Crystal & Space group & Theory & Result \\
\hline
Tl$_{3}$Mn$_{2}$GeCl$_{9}$ & #164 & r2SCAN+U+rVV10 & avg. Bader vol. (Tl) 32.0 Å3; avg. Bader vol. (Mn) 10.7 Å3; avg. Bader vol. (Ge) 14.8 Å3; avg. Bader vol. (Cl) 28.2 Å3 \\
Y$_{4}$PdAl & #15 & DFT (r2SCAN) & avg. Bader vol. (Y) 22.7 Å3; avg. Bader vol. (Pd) 31.7 Å3; avg. Bader vol. (Al) 42.3 Å3 \\
La(SH)$_{3}$ & #176 & DFT (r2SCAN) & avg. Bader vol. (La) 20.6 Å3; avg. Bader vol. (H) 8.0 Å3; avg. Bader vol. (S) 26.3 Å3 \\
C$_{24}$H$_{16}$N$_{2}$ & #2 & r2SCAN+rVV10 & avg. Bader vol. (C) 10.7 Å3; avg. Bader vol. (H) 6.4 Å3; avg. Bader vol. (N) 22.1 Å3 \\
KAgCeBr$_{6}$ & #163 & r2SCAN+rVV10 & avg. Bader vol. (K) 21.7 Å3; avg. Bader vol. (Ag) 19.8 Å3; avg. Bader vol. (Ce) 18.9 Å3; avg. Bader vol. (Br) 40.9 Å3 \\
V$_{2}$MoO$_{8}$ & #35 & r2SCAN+rVV10 & avg. Bader vol. (V) 6.7 Å3; avg. Bader vol. (Mo) 8.8 Å3; avg. Bader vol. (O) 14.5 Å3 \\
Y$_{5}$Ag$_{4}$Au & #123 & DFT (r2SCAN) & avg. Bader vol. (Y) 16.9 Å3; avg. Bader vol. (Ag) 30.2 Å3; avg. Bader vol. (Au) 31.4 Å3 \\
Ag$_{2}$CuSiS$_{4}$ & #82 & DFT (r2SCAN) & avg. Bader vol. (Ag) 20.9 Å3; avg. Bader vol. (Cu) 13.4 Å3; avg. Bader vol. (Si) 6.0 Å3; avg. Bader vol. (S) 25.0 Å3 \\